First-principles data

TiO2 in R-3m
functional: DFT (PBEsol)
electron band mass: 0.94 m_e
experimental value: TiO2 (anatase, I41/amd): electron mass 1 m_e (single crystal)